{"formula": "tetragonal ZnCd₄O₅", "sg": "No. 139", "xc": "DFT (LDA)", "ΔHf [eV/atom]": -1.2}